Formula  Case  Functional  Remark  Result
clean copper (111) surface  reaction NiCp2 → C10H9Ni* + H* (by C-H scission; NiCp2 = bis(cyclopentadienyl)nickel) at a full inhibitor layer of aniline (bound by aniline → C6H6N* + ½ H2; 5.4 per nm²), 1.48 nm² slab cell, gas phase at 10 Pa  transition-state theory on optB88-vdW//r2SCAN+rVV10  not checked against measurements; a surface atom is drawn up, over an unknown barrier; from a constrained structure, not a true saddle; its electronic state is in doubt; with estimated vibrations  Arrhenius activation energy of the reaction from the adsorbed state (250 °C) 2.81 eV; log10 of the rate constant of the reaction from the adsorbed state in s⁻¹ (250 °C) -13.9; log10 of the reaction probability per collision (250 °C) -26.5
amorphous HfO2 with 6.7 OH per nm²  reaction [C4H9S]* + HfCp(OMe)3 → OMe* + [C4H9S]Hf(C5H5)(OMe)2 (HfCp(OMe)3 = (cyclopentadienyl)trimethoxohafnium) at a full inhibitor layer of butanethiol (bound by BuSH + OH* → C4H9S* + H2O; 3.3 per nm²), 1.19 nm² cell, gas at 10 Pa  transition-state theory on r2SCAN+rVV10  not checked against measurements; from a constrained structure, not a true saddle; one patch of a glass that a learned potential made; with estimated vibrations  Arrhenius activation energy of the reaction from the adsorbed state (250 °C) 0.20 eV; log10 of the prefactor of the reaction from the adsorbed state in s⁻¹ (250 °C) 7.3; log10 of the rate constant of the reaction from the adsorbed state in s⁻¹ (250 °C) 5.3; log10 of the reaction probability per collision (250 °C) -6.9
a-SiO2 with an OH site density of 4.1 sites/nm²  reaction O-H* + MoCl5 → O-MoCl4* + HCl at a full inhibitor layer of octylphosphonic acid (bound by OctPO3H2 + OH* → PC8H18O3* + H2O; 4.1 per nm²), less one molecule per cell,, 1.45 nm² slab cell, gas phase at 10 Pa  transition-state theory on optB88-vdW//r2SCAN+rVV10  not checked against measurements; an unconfirmed saddle; one patch of a glass that a learned potential made; the reference layer relaxed to a lower form; the slab has a lower form; with estimated vibrations  Arrhenius activation energy of the reaction from the adsorbed state (400 °C) 1.15 eV; log10 of the rate constant of the reaction from the adsorbed state in s⁻¹ (400 °C) 3.2; log10 of the reverse rate constant in s⁻¹ (400 °C) 1.6; log10 of the reaction probability per collision (400 °C) -7.5
clean TiN (100) facet  reaction Mo(CO)6 → Mo(CO)5* + CO* at a full inhibitor layer of hexafluoroacetylacetone (enol) (bound by Hhfac → C5HO2F6* + ½ H2; 2.8 per nm²), less one molecule per cell,, 1.78 nm² slab cell, gas phase at 10 Pa  transition-state theory on rev-vdW-DF2//r2SCAN+rVV10  not checked against measurements; its electronic state is in doubt; with estimated vibrations  Arrhenius activation energy of the reaction from the adsorbed state (250 °C) 1.58 eV; log10 of the rate constant of the reaction from the adsorbed state in s⁻¹ (250 °C) -2.1; log10 of the reverse rate constant in s⁻¹ (250 °C) 6.0; log10 of the forward rate per site in s⁻¹, ignoring the reverse reaction (250 °C) -15.7
tungsten (110) surface with an ordered (2×1) oxygen adlayer in three-fold hollows at half-monolayer coverage  reaction Ru(tmm)(CO)3 → Ru(tmm)(CO)2* + CO* (Ru(tmm)(CO)3 = tricarbonyl(trimethylenemethane)ruthenium) at a full inhibitor layer of aniline (bound by aniline → C6H6N* + ½ H2; 3.5 per nm²), 1.70 nm² slab cell, gas phase at 10 Pa  transition-state theory on rev-vdW-DF2//r2SCAN+rVV10  not checked against measurements; from a constrained structure, not a true saddle; with estimated vibrations  Arrhenius activation energy of the reaction from the adsorbed state (250 °C) 3.99 eV; log10 of the rate constant of the reaction from the adsorbed state in s⁻¹ (250 °C) -27.4; log10 of the reaction probability per collision (250 °C) -42.5
clean ruthenium (0001) surface  reaction Ru(acac)3 → C15H20O6Ru* + H* (by C-H scission; Ru(acac)3 = tris(acetylacetonato)ruthenium) at a full inhibitor layer of (dimethylamino)trimethylsilane (bound by SiMe3(NMe2) → SiC5H14N* + ½ H2; 1.9 per nm²), 1.57 nm² slab cell, gas phase at 10 Pa  transition-state theory on rev-vdW-DF2//r2SCAN+rVV10  not checked against measurements; an unconfirmed saddle; the inhibitors move aside, over an unknown barrier; with estimated vibrations  Arrhenius activation energy of the reaction from the adsorbed state (250 °C) 0.82 eV; log10 of the rate constant of the reaction from the adsorbed state in s⁻¹ (250 °C) 1.2; log10 of the reverse rate constant in s⁻¹ (250 °C) 5.4; log10 of the reaction probability per collision (250 °C) -11.4